Calculated properties

Formula & System & Functional & Remark & Hole optical mass [m_e] & Drude plasma frequency [eV] \\
\hline
InAlP$_{2}$, P-4m2 phase, with 3.12% of P replaced by C (6.8 × 10^20 cm^-3) & ordered-alloy model without spin-orbit coupling, periodic arrangement of neutral dopant atoms, undoped bulk r2SCAN cell dimensions & LAK on r²SCAN geometries & the same calculation in HSE06 missed its lab check & 0.724 & 1.14 \\
HfS$_{2}$ (P-3m1) with 5.56% of the S sites occupied by N (1.7×10²¹ cm⁻³) & bulk layered material, ordered neutral dopants, lattice constants fixed at pristine r2SCAN+rVV10 values, SOC neglected & LAK on r²SCAN+rVV10 geometries & the same calculation in HSE06 missed its lab check & 1.08 & 1.45 \\
AlAs (F-43m) with 6.25% of the Al atoms replaced by Mg (1.4×10²¹ cm⁻³) & periodic neutral impurities, r2SCAN lattice of the undoped host, spin-orbit coupling neglected & TASK on r²SCAN geometries & the same calculation in HSE06 missed its lab check & 0.626 & 1.73 \\
GaAs (F-43m) with 6.25% of the Ga atoms replaced by Hg (1.4×10²¹ cm⁻³) & periodic neutral impurities, r2SCAN lattice of the undoped host, spin-orbit coupling neglected & DFT (r2SCAN) & the same calculation in HSE06 missed its lab check; the mass is rough, as the band is strongly mixed & 0.451 & 2.05 \\
2H-phase WSe$_{2}$ (P63/mmc) with 2.08% P-for-Se substitution (dopant concentration 6.7×10²⁰ cm⁻³) & bulk layered material, ordered neutral dopants, lattice constants fixed at pristine r2SCAN+rVV10 values, SOC neglected & r²SCAN on r²SCAN+rVV10 geometries & the same calculation in HSE06 missed its lab check; the sampled k-points may miss some valleys & 0.909 & 1.01 \\
Si$_{3}$Ge (P-4m2) doped with gallium to 1.9×10²⁰ cm⁻³ (1.56% of the germanium sites) & ordered-alloy model without spin-orbit coupling, periodic arrangement of neutral dopant atoms, undoped bulk r2SCAN cell dimensions & DFT (r2SCAN) & the same calculation in HSE06 missed its lab check & 0.318 & 0.903 \\
AlSb (F-43m) with 6.25% of the Al atoms replaced by Mg (1.1×10²¹ cm⁻³) & non-SOC calculation, ordered array of charge-neutral dopants, undoped r2SCAN+rVV10 cell parameters & DFT (r2SCAN) & the same calculation in HSE06 missed its lab check & 0.470 & 1.77 \\
InAlP$_{2}$ (P-4m2) doped with cadmium to 3.4×10²⁰ cm⁻³ (3.12% of the aluminum sites) & ordered-alloy model without spin-orbit coupling, periodic arrangement of neutral dopant atoms, undoped bulk r2SCAN cell dimensions & LAK on r²SCAN geometries & the same calculation in HSE06 missed its lab check & 0.679 & 0.831 \\
Al-site-doped AlSb (F-43m) with 5.4×10²⁰ Mg atoms per cm³ (3.12% of that sublattice) & non-SOC calculation, ordered array of charge-neutral dopants, undoped r2SCAN+rVV10 cell parameters & TASK on r²SCAN geometries & the same calculation in HSE06 missed its lab check & 0.427 & 1.31 \\